First-principles data

| Formula | Space group | Case | Functional | Remark | Result |
|---|---|---|---|---|---|
| alpha-quartz SiO2 | P3221 | Al(Si)–Zr(Si) complex, ground-state structure at each charge state q | DFT (r2SCAN) | the pair may not be bound; not checked against measurements | trap level Et − Ev (0/−) 0.94 eV; pressure coefficient of the (0/-1) transition level relative to the valence band maximum 33 meV/GPa; pressure coefficient of the depth of the (0/-1) charge transition level below the conduction band edge 60 meV/GPa |
| single Ni adatom on a pseudomorphic Ni bilayer on the Ru(0001) surface | - | - | DFT-PBEsol | not checked against measurements; it's partly embedded in the top layer; the added element's arrangement is assumed | adatom migration barrier for hopping in the most favorable direction 0.293 eV; adatom–surface atom exchange barrier, Eex 0.101 eV |
| monoclinic HfO2 | P21/c | interstitial Ni, net spin 0 μB at charge 0 and 1 μB at charge -1 | HISS | a lower electronic state was found; one charge is never the lowest (negative U); from an extrapolated curve; such barriers missed their lab check, and real ones can be far lower | nonradiative electron capture barrier in the Marcus approximation, charge state 0 before capture 0.11 eV |
| Si(100)-(2×1) surface made up of H–Si–Si–NH2 dimers with all NH2 groups on one side of the row | - | gain peak (mostly the N-C stretch of CH2 bonded to C and N) in the infrared difference spectrum (after less before, reacting groups only, field normal to the surface, 20 cm-1 line width) of the step N-H* + Hf(NEtMe)4 → N-Hf(NEtMe)3* + HNEtMe, supercell cross-section 1.2 nm² | r2SCAN+rVV10 | the product may have lower forms | harmonic wavenumber 1167 cm-1 |
| baddeleyite (ZrO2) | - | C(O)–Ga(Zr) complex, net charge +2, oxygen site of coordination number 3, defect symmetry C1 | PBEsol at r2SCAN's lattice | - | mean C–O distance (defect C to 2 O neighbours) 1.334 angstrom |